Computed values

Q: What does PBEsol give for antimony substituting for tungsten (next to 6 Se) in a sheet of ordered WSe1.75S0.25 (8.33% Sb) (remark: doubtful)?
A: The total spin magnetic moment of the cell is 0.997 Bohr magnetons and the maximum atom-resolved spin moment is 0.083 Bohr magnetons.

Q: What does AM05 give for a neutral Li vacancy (site 2 of 2) in Li3PS4 (I-42m) (32-atom cell)?
A: The total spin magnetic moment of the cell is 0.913 Bohr magnetons and the maximum atom-resolved spin moment is 0.065 Bohr magnetons.

Task: estimate the PBE+D3 result for a neutral nitrogen self-interstitial in zinc-blende GaN (F-43m, cubic) (32-atom cell).
Answer: total spin magnetic moment of the cell 1 Bohr magnetons and maximum atom-resolved spin moment 0.278 Bohr magnetons

Q: What does PBE give for a neutral yttrium-on-niobium antisite defect (site 1 of 2) in monoclinic LaYNb2O8 (C2, monoclinic) (24-atom cell)?
A: The total spin magnetic moment of the cell is 2 Bohr magnetons and the maximum atom-resolved spin moment is 0.401 Bohr magnetons.

Task: estimate the PBE0 result for a neutral cerium monovacancy in tetragonal CeO2 (I4_1/amd, tetragonal) (30-atom cell) (remark: doubtful).
Answer: total spin magnetic moment of the cell 4 Bohr magnetons

Task: estimate the PBEsol result for iron substituting for aluminum in trigonal InAlPAs (P3m1, trigonal) (1 in 9) (remark: doubtful: the moment doesn't fit the electron count, so bands are partly filled on this k-mesh).
Answer: total spin magnetic moment of the cell 4.377 Bohr magnetons and maximum atom-resolved spin moment 3.149 Bohr magnetons

Q: What does PBE+D3(BJ) give for vanadium substituting for molybdenum (next to 3 Se and 3 Te) in orthorhombic ordered MoSe1.5Te0.5 (Pmn2_1, orthorhombic) (1 in 8) (remark: doubtful: the moment doesn't fit the electron count, so bands are partly filled on this k-mesh)?
A: The total spin magnetic moment of the cell is 0.502 Bohr magnetons and the maximum atom-resolved spin moment is 0.183 Bohr magnetons.

Task: estimate the PBE result for neutral hydrogen at an interstitial site in cubic Laves phase ScCo2 (24-atom cell) (remark: doubtful).
Answer: total spin magnetic moment of the cell 14.88 Bohr magnetons